Computed values

With RPBE//rev-vdW-DF2, we obtain for the reaction Mo((CH3)3CN)2(N(CH3)2)2* → Mo((CH3)3CN)2(N(CH3)2)* + N(CH3)2* on Mo(110) precovered with 3.4 N(CH3)2 per nm² (1.75 nm² surface supercell) (remark: it binds differently on the clean surface) a ΔETS relative to the clean surface (gas-phase reference for both) of 5.99 eV.
Calculations on the reaction Rh(C2H4)2(acac)* → Rh(C2H4)2* + acac* on Rh(211) precovered with 11.2 B per nm² (1.78 nm² cell, acac: acetylacetonate) with r²SCAN+rVV10//rev-vdW-DF2 (remark: the same calculation in rev-vdW-DF2 missed its lab check on clean surfaces' barriers; DFT didn't follow the whole path; the slab's lower magnetic state isn't used; it binds differently on the clean surface) yield a ΔETS relative to the clean surface (gas-phase reference for both) of 0.19 eV.
With rev-vdW-DF2, we obtain for the reaction Ru(Me-amd)2(CO)2* + H* → Ru(Me-amd)(CO)2* + HMe-amd* on Ru(0001) precovered with 5.0 H per nm² (1.59 nm² cell, HMe-amd: N,N'-dimethylacetamidine, Me-amd: N,N'-dimethylacetamidinate) (remark: this method missed its lab check on clean surfaces' barriers; the saddle has no imaginary mode on a rigid slab; the search may have missed a lower arrangement of the layer; the clean surface's value is doubtful; the barrier may be too low, as DFT didn't follow the whole path; DFT didn't follow the whole path; the clean surface's cell may differ in width) a ΔETS relative to the clean surface (gas-phase reference for both) of 0.00 eV.
With r²SCAN+rVV10//rev-vdW-DF2, we obtain for the reaction Ir(MeCp)(chd)* + O* → Ir(cyclo[C(CH2)CHCHCHCH])(chd)* + OH* on Ir(111) precovered with 7.4 O per nm² (1.61 nm² cell, chd: 1,3-cyclohexadiene) (remark: the same calculation in rev-vdW-DF2 missed its lab check on clean surfaces' barriers; the clean surface's cell may differ in width) a ΔETS relative to the clean surface (gas-phase reference for both) of 1.07 eV.
Calculations on the reaction Cu(acac)2* → Cu(acac)* + acac* on Al-terminated θ-CuAl2(001) precovered with 21.9 Cu per nm² (1.83 nm² cell, acac: acetylacetonate) with rev-vdW-DF2 (remark: this method missed its lab check on clean surfaces' barriers; the barrier may be far too high, as the path may not begin at the reactant's lowest pose; the surface itself rearranges; counts from the reactant's rearranged layer; the layer is metastable; the clean surface's value is doubtful; it binds differently on the clean surface) yield a ΔETS relative to the clean surface (gas-phase reference for both) of 1.11 eV.
With optB88-vdW//rev-vdW-DF2, we obtain for the reaction TiBr4* → TiBr3* + Br* on Si-terminated C54-TiSi2(111) precovered with 17.6 Ti per nm² (1.36 nm² cell) (remark: the same calculation in rev-vdW-DF2 missed its lab check on clean surfaces' barriers; the clean surface's value is doubtful) a ΔETS relative to the clean surface (gas-phase reference for both) of -5.15 eV.
With r²SCAN+rVV10//rev-vdW-DF2, we obtain for SiH3N(CH3)2* → SiH2N(CH3)2* + H* on Si-precovered Ni/Si-terminated NiSi(111) (2.6 Si/nm²) (1.16 nm² surface supercell) (remark: the same calculation in rev-vdW-DF2 missed its lab check on clean surfaces' barriers; the saddle is mainly another motion than the bond's breaking; the clean surface's value is doubtful; it binds differently on the clean surface) a ΔETS relative to the clean surface (gas-phase reference for both) of 0.70 eV.
With r²SCAN+rVV10//rev-vdW-DF2, we obtain for the reaction H2* → 2 H* on Al/Sc-terminated Al3Sc(111) precovered with 13.8 Al per nm² (1.16 nm² surface supercell) (remark: the same calculation in rev-vdW-DF2 missed its lab check on clean surfaces' barriers; only an estimate, as no saddle converged; it binds differently on the clean surface) a ΔETS relative to the clean surface (gas-phase reference for both) of 0.51 eV.
With RPBE//rev-vdW-DF2, we obtain for the reaction SiH2Cl2* → SiH2Cl* + Cl* on Si-terminated NbSi2(10-12) precovered with 5.2 I per nm² (1.53 nm² cell) (remark: the surface itself rearranges; it binds differently on the clean surface) a ΔETS relative to the clean surface (gas-phase reference for both) of 1.61 eV.
With rev-vdW-DF2, we obtain for the reaction Ni(iPr-amd)2* → Ni(CH3CH(CH2)NC(CH3)NCH(CH3)CH3)(iPr-amd)* + H* on Al/Ni-terminated NiAl(110) precovered with 8.5 H per nm² (1.64 nm² cell, iPr-amd: N,N'-diisopropylacetamidinate) (remark: this method missed its lab check on clean surfaces' barriers; the clean surface was searched harder than the layer; it binds differently on the clean surface) a ΔETS relative to the clean surface (gas-phase reference for both) of 1.30 eV.
With rev-vdW-DF2, we obtain for the reaction Co(Cp)* → Co(cyclo[CCHCHCHCH])* + H* on Si-terminated CoSi2(111) precovered with 2.0 Co(Cp) per nm² (1.49 nm² surface supercell) (remark: this method missed its lab check on clean surfaces' barriers; only an estimate, as no saddle converged; the clean surface's cell may differ in width; it binds differently on the clean surface) a ΔETS relative to the clean surface (gas-phase reference for both) of 0.42 eV.
With RPBE//rev-vdW-DF2, we obtain for the reaction SiH3N(CH3)2* → SiH2N(CH3)2* + H* on Co/Si-terminated CoSi(100) precovered with 1.3 iPr-amd per nm² (1.56 nm² cell, iPr-amd: N,N'-diisopropylacetamidinate) (remark: the clean surface's cell may differ in width) a ΔETS relative to the clean surface (gas-phase reference for both) of 1.47 eV.
With r²SCAN+rVV10//rev-vdW-DF2, we obtain for SiH2I2* → SiHI2* + H* on Si-terminated tetragonal MoSi2(112) with 16.9 preadsorbed Si atoms/nm² (1.24 nm² surface supercell) (remark: the same calculation in rev-vdW-DF2 missed its lab check on clean surfaces' barriers; the layer has a lower arrangement that the search missed; the surface itself rearranges; counts from the reactant's rearranged layer; a lower path, on which other bonds change too, may exist; the clean surface was searched harder than the layer) a ΔETS relative to the clean surface (gas-phase reference for both) of 0.05 eV.